DFT results

| crystal | case | method | remark | result |
|---|---|---|---|---|
| gaseous AsH(NEt2)2 | name: bis(diethylamino)arsine | ωB97X-D3(BJ) | - | Hirshfeld charge on the As atom 0.24 e; Hirshfeld charge on the lone H on the central As -0.03 e; Hirshfeld charge on each diethylamido ligand -0.11 e |
| amorphous ternary oxide containing indium and gallium in a mole ratio of 3 to 1 | In atom (bonded to 6 O at 2.09 to 2.38 Å) (the higher in coupling of 2 such), defect-free, quenched sample 8 | LAK on r²SCAN geometries | such values missed their lab check, which had only other elements; a learned potential made the glass | quadrupole coupling C_Q of ¹¹⁵In -154 MHz |
| aqueous hydrolysis of the silicon model compound SiF3-SiH2F at the Si-Si bond | 3 further explicit waters, in pure water, associative path | LC-ωPBE-D3(BJ)/SMD//B3LYP-D4 | this method missed its lab check | Gibbs energy of the reactant complex relative to the separated reactants (25 °C) 3.4 kJ/mol; Gibbs energy of the first transition state relative to the separated reactants (Si-O forms and H transfer, 25 °C) 46.9 kJ/mol; Gibbs energy of the intermediate relative to the separated reactants (adduct, 25 °C) 0.6 kJ/mol; Gibbs energy of the second transition state relative to the separated reactants (Si-Si breaks and 3 H transfers, 25 °C) 98.1 kJ/mol; Gibbs energy of the product complex relative to the separated reactants (25 °C) -96.4 kJ/mol |
| bare β-Ga2O3(010) | C atom (bonded to 3 F and C; C-F 1.32 to 1.41 Å, C-C 1.50 Å) of intact adsorbed hexafluoroacetylacetone (enol), coverage 0.73 per nm² | r²SCAN on r²SCAN+rVV10 geometries | the surface is metastable, as it has a lower form; at best metastable, as a reacted form is lower; a bond of the surface opens; less sure, as electrons probably drifted into a level that the hole pulls down | Bader charge of C (with the core hole, counting its charge) 0.82 e; adsorbate's gain of Bader electrons with the core hole (which overstates the charge transfer) 0.19 |